| formula | case | theory | remark | subl. entropy (298 K, 1 bar) [J/(mol K)] |
|---|---|---|---|---|
| formation of TaCl5(g) from 1/2 Ta2Cl10(s) | molecular crystal, space group C2/m, Z = 3 in the primitive cell | rev-vdW-DF2 | this method missed its lab check on differences between like compounds; probably too high, as the crystal has no thermal expansion or disorder | 189 |
| solid W(C6H6)(CO)3 | molecular crystal, space group P21/m, 2 formula units per primitive cell | rev-vdW-DF2 | this method missed its lab check on differences between like compounds; probably too high, as the crystal has no thermal expansion or disorder; a very soft mode may overstate the entropy and pressure | 199 |
| solid-phase AsCl3 | molecular solid, SG P212121, 4 f.u./primitive cell | rev-vdW-DF2 | this method missed its lab check on differences between like compounds; probably too high, as the crystal has no thermal expansion or disorder | 164 |
| sublimation 1/2 Ga2(mmp)2(Me)4(s) → GaC7H17O2(g) | molecular crystal, space group P21/c, Z = 2 in the primitive cell, hypothetical structure based on the In analogue | rev-vdW-DF2 | this method missed its lab check on differences between like compounds; probably too high, as the crystal has no thermal expansion or disorder | 224 |
| solid Cu(tfac)2 | crystalline molecular solid, P-1 symmetry, primitive-cell Z = 1 | rev-vdW-DF2 | this method missed its lab check on differences between like compounds; probably too high, as the crystal has no thermal expansion or disorder; a very soft mode may overstate the entropy and pressure | 260 |
| AlCl3 sublimation | layered, space group C2/m, Z = 2 per primitive cell | rev-vdW-DF2 | this method missed its lab check on differences between like compounds; probably too high, as the crystal has no thermal expansion or disorder | 203 |
| solid Cu(C11H19O2)(C8H18Si2) (C11H19O2 has SMILES CC(C)CC(=O)C=C([O-])C(C)(C)C, C8H18Si2 has SMILES C[Si](C)(C)C#C[Si](C)(C)C) | molecular crystal, space group P21/c, Z = 4 in the primitive cell | rev-vdW-DF2 | this method missed its lab check on differences between like compounds; probably too high, as the crystal has no thermal expansion or disorder; a very soft mode may overstate the entropy and pressure | 301 |
| solid Sn(C7H15N2O)2 (C7H15N2O has SMILES CN(C)C([O-])=NC(C)(C)C) | molecular crystal, space group P-1, Z = 2 in the primitive cell | rev-vdW-DF2 | this method missed its lab check on differences between like compounds; probably too high, as the crystal has no thermal expansion or disorder | 246 |
| solid Zr(C8H16NO)4 (C8H16NO has SMILES CC(C)N=C([O-])C(C)(C)C) | molecular crystal, space group Cc, 2 formula units per primitive cell | rev-vdW-DF2 | this method missed its lab check on differences between like compounds; probably too high, as the crystal has no thermal expansion or disorder | 257 |
| sublimation 2 Sn(Me)3(OH)(s) → Sn2C6H20O2(g) | chain structure, space group P21, an ordered model of a disordered crystal | rev-vdW-DF2 | this method missed its lab check on differences between like compounds; probably too high, as the crystal has no thermal expansion or disorder | 289 |
| sublimation 1/2 Cu2(C10H19N2)2(s) → CuC10H19N2(g) (C10H19N2 has SMILES CC(C)(C)N=C1CCC(C)(C)[N-]1) | molecular crystal, space group P21/c, Z = 2 in the primitive cell | rev-vdW-DF2 | this method missed its lab check on differences between like compounds; probably too high, as the crystal has no thermal expansion or disorder; a very soft mode may overstate the entropy and pressure | 236 |
| solid Si2H6S (SMILES [SiH3]S[SiH3]) | molecular crystal, space group Pbcn, 8 formula units per primitive cell | rev-vdW-DF2 | this method missed its lab check on differences between like compounds; probably too high, as the crystal has no thermal expansion or disorder | 178 |